DFT results

B3LYP-D4/C-PCM predicts that the first saddle point along the Sc–N bond-breaking path for ScCl<sub>2</sub>(H<sub>2</sub>O)-NHSc(OH)<sub>2</sub>(H<sub>2</sub>O) (ScN cluster model) + HF + H<sub>3</sub>O⁺ in water (3 further explicit waters, etchant at 1 mol/L, its parts already together, a path on which the metal first binds the new group; at this point: Sc-F forms) has a Sc-N bond distance (bond to the leaving group) of 2.194 Å, a magnitude of the imaginary wavenumber of 127 cm^-1, a r(Sc–F, forming) of 2.733 Å and an angle of the bond being formed to the leaving-group bond of 78 °.
B3LYP-D4/C-PCM gives the intermediate in the aqueous cleavage of the Sc-N bond of ScF2(H2O)-NHSc(OH)2(H2O) (a cluster model of ScN) by H2O2 (keeping its O-O bond) (3 further explicit waters, etchant at 1 mol/L, a path on which the metal first binds the new group; at this point: with the bond whole and a new group other than water on the metal) a Sc-N bond distance (bond to the leaving group) of 2.196 Å.
ωB97X-D3(BJ) gives an intermediate of the gas-phase ligand exchange Sc(N(CH3)2)3 + Al(CH3)3 → Sc(N(CH3)2)2(CH3) + Al(N(CH3)2)(CH3)2 (on the singlet surface, new bonds made with the old ones still present) a Sc-N internuclear distance for the bond broken in going from reactants to products of 2.18 Å, a Mayer bond index of the Sc-N bond that the reaction cleaves of 0.49, an Al-C internuclear distance for the bond broken in going from reactants to products of 2.10 Å, a Mayer bond index of the Al-C bond that the reaction cleaves of 0.64, a Sc–C separation for the bond created by the reaction of 2.34 Å and a Mayer bond order of the new Sc–C bond made by the reaction of 0.56.
ωB97X-D3(BJ) gives the post-reaction adduct of the vapor-phase protonolysis Sc(N(CH<sub>3</sub>)<sub>2</sub>)3 + HCOOH → Sc(N(CH<sub>3</sub>)<sub>2</sub>)2(HCOO) + HN(CH<sub>3</sub>)<sub>2</sub> (2S+1 = 1) a Sc-N internuclear distance for the bond broken in going from reactants to products of 2.31 Å, a Mayer bond index of the Sc-N bond that the reaction cleaves of 0.35, a H-O internuclear distance for the bond broken in going from reactants to products of 4.42 Å, a Mayer bond index of the H-O bond that the reaction cleaves of 0.00, a Sc–O separation for the bond created by the reaction of 2.22 Å and a Mayer bond order of the new Sc–O bond made by the reaction of 0.91.